With HSE06, we obtain for the Y interstitial (Y_i) in Si (elemental silicon) (charge +1, spin 1, about C3v symmetry, nucleus: Si with 4 Si at 2.31 to 2.35 Å, 4.87 Å from the atom with the most spin, mean of 3 alike) (remark: the ground state is unsure) a ∫(ρ↑ − ρ↓) dV over the atom's Voronoi cell of 0.006 electrons, a s contribution to the site's PAW-sphere spin magnetisation of 0.002 electrons, a l = 1 component of the spin population in the atom's PAW sphere of -0.002 electrons and a d contribution to the site's PAW-sphere spin magnetisation of 0.001 electrons.